triclinic AsK5Mo4O16 [P-1]
functional: DFT-r2SCAN
electronic permittivity by r2SCAN: 3.07

ScGeO [P4/nmm]
functional: DFT-r2SCAN
shear modulus: 51 GPa
Young's modulus: 132 GPa

(210) orthorhombic BCoTa surface [Pnma]
functional: DFT-r2SCAN
work function: 4.58 eV

Li5Zn2N3 [R3m]
functional: DFT-HSE06
theoretical least direct gap: 1.57 eV

MgGeN2 [I-42d]
functional: r²SCAN+rVV10
bulk modulus: 166 GPa

orthorhombic B4SbTa4 [Immm]
functional: DFT-r2SCAN
theoretical band gap: 0.00 eV

tetragonal Ag2Er5Os3 [P4/mmm]
functional: DFT-r2SCAN
volume: 20.5 Å³ per atom

tetragonal NbRe4Ta4W [I4/mmm]
functional: DFT-r2SCAN
bulk modulus: 285 GPa

Ta2NiS6 [Cmc21]
functional: r²SCAN+rVV10
formation energy: -0.98 eV per atom

rhombohedral Ba2Na6SrTe6 [R-3]
functional: r²SCAN+rVV10
density: 3.97 g/cm³
energy above competing phases: 12 meV/atom
cohesive energy: 3.37 eV/atom

rhombohedral Hg3S8W4 [R3m]
functional: DFT-r2SCAN
density: 7.70 g/cm³
cohesive energy: 4.49 eV/atom

NbW2B [Cmcm], (041) surface
functional: DFT-PBEsol
work function: 4.48 eV

ZnGa2Se4 [C2]
functional: r²SCAN+rVV10
shear modulus: 28 GPa
Young's modulus: 71 GPa

GeP2S6 [R3]
functional: DFT-HSE06
theoretical band gap: 1.79 eV

β-SO3 [P21/c]
functional: DFT-r2SCAN
theoretical band gap: 6.24 eV

hexagonal CN3Ta4 [P63/mmc]
functional: DFT-r2SCAN
bulk modulus: 349 GPa

monoclinic Ag3BiCs6Ta2Te12 [C2/c]
functional: DFT-HSE06
theoretical band gap: 0.75 eV

(101) triclinic F6OPb2Ti surface [P1]
functional: DFT-r2SCAN
surface energy: 0.38 J/m²

hexagonal Ag3CdK2 [P63/mmc]
functional: r²SCAN+rVV10
theoretical band gap: 0.00 eV

NaBa7Sr16Fe16N32 [Pm]
functional: DFT-r2SCAN
largest atomic moment: 1.75 μB
magnetisation: 0.00 T
size of the spin polarisation at Fermi level: 5 %
lead of parallel spins over the best other order: -321 meV per magnetic atom

monoclinic O18TeTl6W2 [P21]
functional: r²SCAN+rVV10
remark: no self-trapped carrier was found
electron self-trapping energy: 0.00 eV

cubic As6Ir7Mg4 [Im-3m], face: (1 0 0)
functional: DFT-r2SCAN
mean surface energy of the equilibrium shape: 1.10 J/m²
flatness of the equilibrium shape: 1
elongation of the equilibrium shape: 1
sphericity of the equilibrium shape: 0.95
formation energy of a 5 nm particle: -0.366 eV per atom
share of the equilibrium shape on {100}: 0.0 %

Ba4AgHgGeSb [P4/mmm]
functional: DFT-r2SCAN
theoretical band gap: 0.00 eV

monoclinic O7Ta2Zn2 [C2/m]
functional: r²SCANh
volume: 13.4 Å³ per atom